Calculated properties

Crystal	Space group	System	experiment	Functional	Remark	Result
lead iron niobium oxide (Pb$_{2}$FeNbO$_{6}$)	Fm-3m	+2.4% strain applied along the [110] axis	unstrained PbFe0.5Nb0.5O3 (alloy, rhombohedral perovskite, R3): ordered moment 0.8 μB (polycrystal, for Fe, 77 K, neutron diffraction)	MVS	not the ground state	largest local spin magnetic moment μ$_{spin}$ 4.157 μ_B
Nb-W compound Nb$_{3}$W$_{2}$	C2/m	-	-	r2SCAN	-	DOS near E$_{F}$ (about ±0.2 eV) 0.774 states/eV per atom; G$_{H}$ 48.72 GPa; Young's modulus (Voigt–Reuss–Hill average) 136.3 GPa; isotropic Poisson ratio (VRH) 0.399; v$_{L}$ (polycrystal) 4.796 km/s; shear sound speed (polycrystalline) 1.964 km/s